First-principles data

Compound  Space group  System  Theory  Remark  Result
monoclinic Hf4Zn5GaAl6  Cm, No. 8  long dopant–dopant distance  r²SCAN  doubtful: the average over energy may be far from the value at the Fermi level itself, and can even change the other way  near-Fermi-level density of states (DOS, window half-width ≈ 0.4 eV) 0.256 states/eV per atom
tetragonal TiAgZn6  P4/mmm, No. 123  Al incorporated on the Zn sublattice (Al_{Zn}) (next to 2 Ag, 2 Ti and 8 Zn), 1/24 substitution  r²SCAN  -  substitution energy E_sub 0.00 eV
trigonal La3P2S  P-3m1, No. 164  (11-20) slab, slab thickness = 10.5 Å  r²SCAN  -  vacuum work function 2.67 eV
rhombohedral CdZn5S3Se3  R3, No. 146  neutral S vacancy (V_{S}) (site 1 of 3), pure-element reservoirs, 24-atom supercell  PET-OMAD-S (machine-learned potential)  -  formation enthalpy 3.61 eV